Computed values

freestanding HfO2 membrane with (100) faces and 6 cation layers, derived from the polar oIII polymorph (Pca2_1), polarization ∥ c, clean 1 × 2 supercell (51 Å²), 1 Zr in place of Hf, outermost cation layer / LDA on r²SCAN+rVV10 geometries (remark: not checked against measurements) / solution energy (taking up monoclinic ZrO2 and giving off monoclinic HfO2) -0.121 eV per Zr / vacuum-level step change ΔΔE_vac (doped minus undoped, dopant side minus opposite side) -0.05 eV